First-principles data

With hybrid DFT (HSE06), we obtain for Zn on Ti's site in tetragonal SrTiO3 in I4/mcm (charge -1, spin 1/2, about C1 symmetry, nucleus: O with 1 Ti at 1.83 Å, 1 Zn at 2.06 Å and 3 Sr at 2.60 to 2.81 Å, 3.04 Å from the atom with the most spin) (remark: this charge is never the stable one; some of the distortion may be the host's own) an integrated p spin density inside the atomic PAW sphere of 0.017 electrons. With rev-vdW-DF2, we obtain for the reaction AlHI* → AlI* + H* on Al-terminated NiAl(100) (remark: this method puts whole depositions too far uphill) a ΔE_rxn (species adsorbed separately) of -0.32 eV. Calculations on the reactant adduct in the vapor-phase ligand-exchange step Pt(CH3)Cl(CO)2 + Al(CH3)3 → Pt(CH3)2(CO)2 + Al(CH3)2Cl (total electron spin 0) with r2SCAN-D4//ωB97X-D3(BJ) (remark: not checked against measurements) yield a relative enthalpy ΔH at 298 K (isolated reactants taken as zero) of -49.4 kJ/mol. With optB88-vdW//rev-vdW-DF2, we obtain for CH2CHCH2-precovered Ir(111) (1.9 CH2CHCH2 per nm²) with adsorbed NH2 (slab area 1.03 × 10⁻¹⁴ cm² per cell) (remark: the same calculation in rev-vdW-DF2 missed its lab check on clean surfaces) a formation energy relative to NH3(g) and H2(g) of -0.29 eV and a ΔΔE_ads vs. clean surface (positive = weaker binding) of 0.18 eV. With PBE0-D3(BJ)/SMD//B3LYP-D4, we obtain for the solution-phase reaction Si(OH)3(OCH3) + H3PO4 → CH3OH + Si(OH)3(OP(O)(OH)2) with water as the solvent (1 molar in pure water, molecules treated as undissociated, explicit solvent omitted) (remark: checked against only a few measurements) a G(products) − G(reactants) at 25 °C of -3.3 kJ/mol. With HSE06-D3(BJ)//r2SCAN+rVV10, we obtain for the etch step (*O)3SiF + Cl2(g) → (*O)2SiClF + *OCl (Cl2 breaking the Si-O back bond) on α-quartz SiO2 (10-10) slab, vicinal silanol coverage 7.6 nm⁻² (simulation box with 1.31 nm² in-plane area) (remark: r2SCAN+rVV10 missed its lab check on barriers; a lower path may exist; the reference surface relaxed to a lower form) an activation barrier relative to the adsorbed reactants of 4.17 eV, a transition state energy ETS referenced to the free reactants of 3.85 eV, a reverse activation energy of 1.35 eV and an overall Ea (max. rise from any state to a later state) of 4.17 eV. With TASK, we obtain for the oxygen vacancy with an added chlorine atom near the interface of orthorhombic Hf0.5Zr0.5O2(100) deposited on amorphous Al2O3 (0.0 Å from interface 1 on the amorphous Al2O3 side) (remark: one site in one model; a metastable level in HSE06; the same calculation in HSE06 missed its lab check) an E(+1/0) − Ev, orthorhombic Hf0.5Zr0.5O2 of 5.16 eV and an E(0/-1) − Ev, orthorhombic Hf0.5Zr0.5O2 of 4.52 eV. With ωB97M-V/SMD//B3LYP-D4 with no outer waters, we obtain for aqueous [Hg(C3H2O4)(OH)(H2O)]⁻ (T-shaped, singlet, ligand bound by 1 carboxyl O; ligand, in any protonation state: malonate) an IAO charge on Hg of 1.34 e, a total IAO charge on the malonate ligand of -1.64 e, a q_IAO(OH ligand) of -0.65 e, an IAO charge on the water ligand of -0.06 e and a charge of the most positive hydrogen atom in the intrinsic atomic orbital basis of 0.409 e. With PBEsol at r2SCAN's lattice, we obtain for the complex formed by an aluminum atom occupying a silicon lattice site and an oxygen vacancy in Si2N2O in Cmc2_1 (q = -1, point group C1) an interatomic distance d_Al–N from the defect Al, averaged over 3 adjacent N atoms of 1.864 Å. Calculations on the gas-phase EI fragmentation SeCl(NiPr2) + e⁻ → [NiPr2]⁺ (rearrangement ion) + SeCl + 2e⁻ with B2GP-PLYP-D3(BJ)//ωB97X-D3(BJ) (remark: not checked against measurements) yield a thermochemical threshold Eth(0 K) of 6.96 eV. With RPBE//r2SCAN+rVV10, we obtain for the etch step *AlF2 + HCl(g) → *AlF2-Cl + H (on 1 O) (HCl splitting its H-Cl bond) on fluorinated α-Al2O3(0001) slab with a terminal F density of 5.1 nm⁻² and a bridging F density of 5.1 nm⁻² (simulation box with 1.37 nm² in-plane area) (remark: not checked against measurements) an E_ads = E(surface + reactant) − E(surface) − E(reactant) of 0.14 eV and an energy change on forming the product from the separated reactants of 0.20 eV. With hybrid DFT (HSE06), we obtain for the complex formed by a boron atom occupying a carbon lattice site and a boron atom occupying a silicon lattice site in 3C-SiC in F-43m (3C polytype, charge -1, spin 1/2, about C3v symmetry, nucleus: C with 1 B at 1.70 Å and 3 Si at 1.89 to 1.90 Å, 2.93 Å from the atom with the most spin, mean of 3 alike) a ¹³C isotropic hyperfine parameter a_iso of 13.4 MHz, a ¹³C anisotropic hyperfine parameter b (A∥ = a + 2b) of 4.74 MHz, an integrated spin magnetization in the atom's Voronoi volume of 0.044 electrons, a s contribution to the site's PAW-sphere spin magnetisation of 0.003 electrons and an integrated p spin density inside the atomic PAW sphere of 0.022 electrons. Calculations on the transition state of the gas-phase abstraction Rh(EtCp)(chd) + H → Rh(cyclo[CH2CHCHCHCHCH])(EtCp) + H2 (doublet path; chd: 1,3-cyclohexadiene) with ωB97X-D3(BJ) yield a modulus of the imaginary frequency ω‡ of 1227 cm^-1, a Hirshfeld charge of the first reactant fragment of 0.05 e and a total spin population on the atoms of the first reactant of 0.48. With optB88-vdW//rev-vdW-DF2, we obtain for H2_ads → 2 H_ads on Mo(110) (preadsorbed acac, 1.7 nm⁻²) (1.75 nm² cell, acac: acetylacetonate) (remark: the same calculation in rev-vdW-DF2 missed its lab check on clean surfaces' barriers; the search may have missed a lower arrangement of the layer) a barrier height from the adsorbed reactant to the transition state of 0.13 eV, a reverse barrier referenced to the products adsorbed separately of 1.24 eV and an ETS relative to the gas-phase reactant of -0.24 eV. Calculations on an O atom (bonded to 2 Ga and 1 Zn; 2.99 Å from the defect) at interstitial H (charge -1; as H on metal; nearest metals Zn at 1.7 Å, Zn at 1.8 Å, Ga at 3.1 Å, Zn at 3.1 Å and Ga at 3.2 Å) in amorphous In-Ga-Zn-O (In:Ga:Zn = 3:2:1) with DFT (r2SCAN) (remark: not checked against measurements; a learned potential made the glass; usually not the lowest form at this charge; without the cell's charged background, about 0.2 eV higher per unit of positive charge; with the core hole its sign may differ) yield an initial-state contribution to the O 1s binding energy shift from the average over O atoms in the defect-free film of -0.29 eV and an O 1s BE shift (initial state only, same atom, defective minus pristine) of -0.36 eV. With G0W0@ωB97X-D3(BJ)//ωB97X-D3(BJ), we obtain for gaseous ReOF3 (name: trifluorooxorhenium) (remark: not checked against measurements) an ionization energy of occupied level 1, counted from the highest, degenerate levels grouped of 10.4 eV, an ionization energy of occupied level 2, counted from the highest, degenerate levels grouped of 10.6 eV, an ionization energy of occupied level 3, counted from the highest, degenerate levels grouped of 14.5 eV, an ionization energy of occupied level 4, counted from the highest, degenerate levels grouped of 14.5 eV, an ionization energy of occupied level 5, counted from the highest, degenerate levels grouped of 14.9 eV and an ionization energy of occupied level 6, counted from the highest, degenerate levels grouped of 15.2 eV. Calculations on the reaction CoCp2* → Co(Cp)* + (Cp)* on Co/Si-terminated CoSi(100) precovered with 6.4 Cl per nm² (1.56 nm² cell) with harmonic transition-state theory on RPBE//rev-vdW-DF2 (remark: any barrier to entering the layer is left out; DFT didn't follow the whole path; may be too fast, as any rise to the separated fragments isn't counted) yield a log₁₀ of the reaction probability per gas-surface collision at 300 °C, without blocking by the layer of -23.5. With hybrid DFT (HSE06), we obtain for Ba on Al's site in luzonite Ga3AlAs4 in P-43m (an ordered alloy) a shortest Ba–As bond length, q = +1 of 2.91 Å, a displacement of Ba from the lattice site in charge state +1 of 1.01 Å, a shortest Ba–As bond length, q = 0 of 2.93 Å, a displacement of Ba from the lattice site in charge state 0 of 0.94 Å, a shortest Ba–As bond length, q = -1 of 2.98 Å and a displacement of Ba from the lattice site in charge state -1 of 0.79 Å. Calculations on an O atom (bonded to 1 In and 2 Ga; 2.56 Å from the defect) at interstitial H (charge -1; as a hydroxyl; nearest metals Ga at 2.4 Å, Ga at 2.6 Å, In at 2.7 Å, Ga at 2.9 Å and In at 2.9 Å) in amorphous In-Ga oxide (In:Ga = 1:2) with HSE06 on r2SCAN geometries (remark: such values missed their lab check; a learned potential made the glass; metals trap two of the electrons, and in HSE06 such forms are almost never as stable as charge +1; includes a lasting rearrangement of the glass) yield a ¹⁷O quadrupolar coupling constant C_Q of 5.96 MHz. Calculations on the etch step *RuF2 + *F → RuF3(g) (the Ru is an adatom, and takes F from the terrace) on RuAl(110), terrace coverage 4.0 F/nm² (periodic surface cell, 1.00 nm² in area) with r2SCAN+rVV10 (remark: not checked against measurements; r2SCAN+rVV10's magnetism here may be an artefact) yield a reaction energy to the adsorbed product in its lowest form found of 0.21 eV. With DFT (r2SCAN), we obtain for the complex formed by a tin atom occupying a hafnium lattice site and a tantalum atom occupying a hafnium lattice site in baddeleyite-type HfO2 (total magnetic moment 1 μB for q = -2 and 2 μB for q = -3) (remark: the pair isn't bound at some charges; one charge would lose its carrier to a band; this method missed its lab check) a charge-state transition level (-3/-2) referenced to the VBM of 4.72 eV and a charge-state transition level (-3/-2) under the CBM of -0.14 eV. Calculations on a C atom (in C4H10AlO; bonded to 3 H and C; one of 2 alike) of the adsorbed product of the step AlMe2(OiPr) → AlMe(OiPr)* + Me* on clean Cu(111) (1.14 nm⁻² coverage) with RPBE ΔSCF on r2SCAN+rVV10 geometries (remark: not checked against measurements; the product may have lower forms) yield a core-level C 1s binding-energy shift (relative to C bonded to 3 H and C in gaseous AlMe2(OiPr), after adding the adsorbate-free surface's work function) of -0.94 eV. With r2SCAN+rVV10, we obtain for the reaction Si-O + H2S → Si-SH + H-O of one molecule with one Si-O bond in a-HfSiO4 (at a single 1.61 Å bond chosen to give a low transition state and a low product, with the attacked Si bonded to 4 O and the departing O bonded to 1 Si and 1 Hf at 137° to the bond) (remark: a learned potential made the glass; other bonds change too; the highest of 2 saddles; the attacked bond doesn't fully break; a higher saddle may lie on the way) a ZPE correction to the barrier measured from the separated reactants (free gas and empty glass) of 0.01 eV. With harmonic transition-state theory on rev-vdW-DF2, we obtain for the reaction H2* + Cl* → HCl* + H* on Al-terminated Al3Ta(110) precovered with 8.6 Cl per nm² (slab area 1.4 × 10⁻¹⁴ cm² per cell) (remark: this method missed its lab check on clean surfaces' barriers; the surface itself rearranges; the layer rearranges into a lower form than its reference; the layer has a lower arrangement that the search missed; may include a further rebuilding of the surface) a common logarithm of the rate constant of the back reaction in s⁻¹ per site, at 300 °C and unit coverages of -2.3. With rev-vdW-DF2, we obtain for an adlayer of atomic C on Al/Cu-terminated η2-CuAl(001) (axes b < c < a) (1.23 nm² cell) a WF at 0.8 per nm² of 4.25 eV and an adsorbate Bader charge, averaged over the adlayer, at 0.8 adsorbates/nm² of -2.18 e. With rev-vdW-DF2, we obtain for Si3H8* → SiH3SiH2SiH2* + H* on Si-terminated C54-TiSi2(111) with preadsorbed CH3CH(CH3)O at 4.4 nm⁻² (slab area 1.36 × 10⁻¹⁴ cm² per cell) (remark: the layer has a lower arrangement that the search missed; the saddle has no imaginary mode on a rigid slab; the surface itself rearranges; counts from the reactant's rearranged layer; the top may be too high, as its layer is in a higher form than the reactant's; the search may have missed a lower arrangement of the layer; the barrier may be too low, as DFT didn't follow the whole path) a Si-H bond length in the transition state (breaking bond) of 2.11 Å, a net QTAIM charge on the adsorbate in the transition state of -0.90 e and a ΔE_ZPE‡ for the forward reaction of -0.07 eV. With r2SCAN on r2SCAN+rVV10 geometries, we obtain for one Kr atom in a-InGaZnO4 (at one cell's bottleneck, in a ring of 3 In, 3 Zn and 6 O atoms, centred 2.04 Å from the nearest atom of the undisturbed glass, closest contact Kr to O 2.64 Å) (remark: not checked against measurements; a learned potential made the glass; bonds of the glass change; a lower path may be missing) an activation energy of permeability (peak of the lowest-barrier path across the glass, gas-phase reference) of 5.11 eV and a diffusion activation energy ED (maximum along the most favourable pathway through the glass, measured from the most stable site) of 3.01 eV. Calculations on the reaction Al(CH3)2* → AlCH3* + CH3* (decomposition of an adsorbed fragment; the group's CH3 moves to a surface Ge atom that is three or more bonds from its site, and its Al atom bonds to a surface Ge atom that is two bonds from its site) at the two atoms of one dimer (Ge-Al(CH3)2 and Ge-CH3) on otherwise unpassivated Ge(001)-(2×1) (slab model with a 2.56 nm² lateral cell) with rev-vdW-DF2//r2SCAN+rVV10 (remark: r2SCAN+rVV10 missed its lab check on barriers; a state with two lone dangling bonds may have a lower, spin-polarized form) yield an E_act of 0.57 eV and a reverse activation energy of 0.36 eV. With PBEsol on r2SCAN geometries, we obtain for a beryllium atom occupying a boron lattice site in NbB2 in P6/mmm (remark: not checked against measurements) a heat of solution of beryllium (references: bulk Be and bulk B) of 0.09 eV. With r2SCAN on HSE06 geometries, we obtain for a platinum atom occupying an indium lattice site in InP (charge +1, spin 1, about Cs symmetry, nucleus: In with 4 P at 2.55 to 2.59 Å, 4.18 Å from the atom with the most spin, mean of 2 alike) (remark: the ground state is unsure; the isotropic part lacks core polarization; in a test radical the isotropic part was over 25% off the all-electron value) a Fermi contact hyperfine parameter a of ¹¹⁵In of 25.2 MHz and an anisotropic ¹¹⁵In hyperfine interaction constant b (A∥ = a + 2b) of 5.76 MHz. Calculations on Ir-doped Rh(110) (one substitutional dopant, site 1.2 Å below the surface) with rev-vdW-DF2 yield a vertical offset of Ir above the highest atoms of the clean substrate of -1.18 Å, a shift of Ir from its lattice site of 0.02 Å, a distance between Ir and the closest Rh atom of 2.61 Å, a partial charge on Ir from Bader analysis of -0.10 e and a max. host atom displacement of 0.01 Å. Calculations on the prereaction complex for gas-phase formation of Hf(NH2)2F2 and HF from Hf(NH2)F3 and NH3 by protonolysis (total electron spin 0) with PBE0-D3(BJ)//ωB97X-D3(BJ) (remark: not checked against measurements) yield a relative enthalpy ΔH at 298 K (isolated reactants taken as zero) of -85.5 kJ/mol.